Simulation summary

triclinic AuPm3O6 [#2] was studied in r2SCAN meta-GGA, where its electron mass (at 6° from b) equals 0.86 m_e and its electron mass (at 7° from a) equals 2.6 m_e.
Within r2SCAN meta-GGA, Ba5PuN4H2 [Amm2] is found to have an electron mass (along b) of 1.8 m_e, an electron mass (along c) of 2.7 m_e and an electron mass (along a) of 3.0 m_e.
triclinic C12H11N3O2 [#2] was studied in r2SCAN+rVV10, where its electron mass (at 8° from b) equals 4.3 m_e, its electron mass (at 23° from [101]) equals 6.4 m_e and its electron mass (at 8° from [10−1]) equals 23 m_e.
Within r2SCAN+rVV10, monoclinic InBa2AsO [#11] is found to have an electron mass (along b) of 0.17 m_e, an electron mass (at 7° from a) of 0.62 m_e and an electron mass (at 7° from the normal to the ab plane) of 1.2 m_e.
Within r2SCAN+U, CaMoF5 [C2/c] is found to have an electron mass (along c) of 0.53 m_e, an electron mass (along b) of 4.6 m_e and an electron mass (normal to the bc plane) of 32 m_e.
Within r2SCAN+U, monoclinic TiMnLi4O6 [#5] is found to have an electron mass (along [101]) of 2.4 m_e, an electron mass (along b) of 5.3 m_e and an electron mass (along [10−1]) of 9.8 m_e.
monoclinic CrFe2Cl8 [#8] was studied in r2SCAN+U+rVV10, where its electron mass (along c) equals 17 m_e and its electron mass (along b) equals 24 m_e.
Within r2SCAN meta-GGA, monoclinic VO2F [#9] is found to have an electron mass (along c) of 0.48 m_e and an electron mass (along b) of 1.5 m_e.